We ran DFT-LDA on rhombohedral Ca₄ZnPb₂ (space group R3̄m) (lattice parameters set to Ca₄HgPb₂ values) and found that its calculated Eg is 0.00 eV.

We ran mBEEF on trigonal Rh₂Al₂Si (space group P3̄m1) (lattice parameters set to Co₂Al₂Si values) and found that its calculated Eg is 0.00 eV.

When trigonal VSn₃S₇Te (space group P3m1) is calculated with r²SCAN+rVV10, the calculated Eg is 0.00 eV.

We ran HSE on wolframite NiWO₄ (+2% (010) biaxial strain) and found that its calculated Eg is 3.35 eV. Experiment gives unstrained NiWO4 (wolframite, P2/c) a band gap of 2.97 eV.